| crystal | symmetry | case | method | result |
|---|---|---|---|---|
| Cd4Mg2S3Se3 | P3m1 | +2% equibiaxial strain in (0001), other strain components zero | r²SCAN | lowest optical phonon at the zone centre (negative if imaginary) 26.00 cm⁻¹; mean electronic relative permittivity 5.197; long-wavelength refractive index (mean over directions) 2.280 |
| In5CuS4Se4 | P-42m | - | r²SCAN | lowest optical phonon at the zone centre (negative if imaginary) 44.66 cm⁻¹; mean lattice thermal conductivity at 300 K 3.784 W/(m K); lattice thermal conductivity across the c axis at 300 K 4.056 W/(m K); lattice thermal conductivity along the c axis at 300 K 3.240 W/(m K); mean lattice thermal conductivity at 300 K with a single isotope of each element 3.812 W/(m K) |
| TeSe2 | C2 | - | r2SCAN+D3(BJ) | lowest optical phonon at the zone centre (negative if imaginary) 103.0 cm⁻¹ |
| K2PI5 | I4mm | - | SevenNet-l3i5 (machine-learned potential) | lowest optical phonon at the zone centre (negative if imaginary) 14.44 cm⁻¹ |